DFT results

formula & space group & system & method & remark & result \\
\hline
4H-CdI2 & P63mc & sheet, 2 layers & PBE+D3(BJ) & - & hole mass (harmonic mean over directions) 0.642 m_e \\
zinc indium selenide & No. 39 & - & PBEsol & doubtful & hole mass (harmonic mean over directions) 0.275 m_e \\
PbBr2 & Pnma & - & LDA & doubtful & hole mass (harmonic mean over directions) 0.900 m_e \\
ZnMgSi$_{2}$O$_{6}$ & No. 15 & - & PBEsol & - & hole mass (harmonic mean over directions) 4.901 m_e; shear modulus (Hill average) 60.53 GPa; Young's modulus (Hill average) 149.5 GPa; highest zone-centre vibration of the computed cell 1044 cm⁻¹; Poisson's ratio (Hill average) 0.235; longitudinal speed of sound in a polycrystal 6.901 km/s \\
Zn$_{6}$Be$_{2}$S$_{6}$TeSe & No. 6 & - & PBE & - & hole mass (harmonic mean over directions) 0.351 m_e \\
Al$_{3}$PAs$_{2}$ & No. 119 & - & revPBE & - & hole mass (harmonic mean over directions) 0.282 m_e \\
zinc metastannate & No. 12 & - & PBE+D3 & doubtful & hole mass (harmonic mean over directions) 1.565 m_e \\
Sn2SiGeO8 & P1 & - & PBEsol & doubtful & hole mass (harmonic mean over directions) 4.572 m_e \\
Cs2AgInBrCl5 & I4mm & - & WC & doubtful & hole mass (harmonic mean over directions) 0.539 m_e \\
Zn6P3I2Br & P31m & - & GLLB-SC & doubtful & hole mass (harmonic mean over directions) 0.286 m_e \\
Al$_{3}$GaB$_{2}$As$_{6}$ & No. 8 & - & r2SCAN+rVV10 & - & hole mass (harmonic mean over directions) 0.237 m_e \\
Cs$_{2}$HF & No. 166 & - & PBE & doubtful & hole mass (harmonic mean over directions) 6.189 m_e; shear modulus (Hill average) 8.09 GPa; Young's modulus (Hill average) 20.35 GPa; elastic constant C11 24.20 GPa; elastic constant C12 8.53 GPa; elastic constant C13 9.27 GPa \\